HSE06+D3(BJ) gives Zr₃S₄Se₂ (space group #12) a theoretical bandgap energy of 1.2 eV.
GGA-PBEsol gives ScNbO₄ (space group #36) (+0.8% isotropic strain within the (001) plane) a strain energy per atom of 1.397 meV atom⁻¹ and a mean in-plane stress (negative in compression) of 2.215 GPa.
GGA-PBEsol predicts that MgLaAg₂Ga₂ (space group #164) has a lowest optical phonon frequency at Γ (imaginary shown as negative) of 65.14 cm-1.
GGA-PBEsol gives Ir₂CoNiCu₂Al₆ (space group #107) a V/N of 13 A^3/atom.